| compound | symmetry | case | method | remark | result |
|---|---|---|---|---|---|
| ZrBeSi | #194 | - | r2SCAN | - | volume 15 Å³ per atom |
| TiSnO4 | #65 | - | r2SCAN | - | depth of the self-trapped electron's level 1.00 eV; electron self-trapping energy 0.20 eV |
| Hf5BN4 | #87 | neutral V_N | r2SCAN | - | change of the net moment by a vacancy 0.00 μB |
| Hf3Ni7 | #2 | (011) face, spin-paired calculation | r2SCAN | - | surface energy 2.3 J/m² |
| Mn3FeAl4 | #123 | - | r2SCAN, from the Fermi surface | - | mean plasma frequency 3.66 eV |
| CsInI2 | P21/m | neutral I vacancy, I-rich | r2SCAN+rVV10 | - | formation energy 2.6 eV |
| strontium dialuminate | #15 | (100) face | r2SCAN+rVV10 | perhaps lowered by a distortion | surface energy 1.4 J/m² |
| SrInGeH | #156 | - | r2SCAN+rVV10 | - | shear modulus 35 GPa; Young's modulus 85 GPa |
| Ag2CuPO4 | #1 | - | the study of doping limits (r2SCAN, against HSE06's band edges) | - | n-type doping limit below the conduction-band bottom 0.60 eV |
| KGeP | #186 | (0001) face | r2SCAN+rVV10 | - | surface energy 0.6 J/m² |
| Li4Ba3Bi4 | Immm | - | r2SCAN | - | formation energy -0.9 eV per atom |
| Dy5Tl3 | I4/mcm | - | r2SCAN | - | formation energy -0.4 eV per atom |
| tetragonal strontium hafnate | #140 | - | r2SCAN | - | depth of the self-trapped hole's level 1.56 eV; hole self-trapping energy 0.49 eV; depth of the level of a hole self-trapped on O 1.56 eV |
| trirutile iron tellurate | - | - | r2SCAN | - | density 5.75 g/cm³; energy above competing phases -74 meV/atom; cohesive energy 4.61 eV/atom |
| V2GeC | #194 | (10-10) face | RPBE | - | adsorption energy of CO by RPBE -1.09 eV |
| Ag2GeTe2S | #36 | neutral V_Ag, silver chemical potential at its upper limit | r2SCAN+rVV10 | - | formation energy 0.3 eV |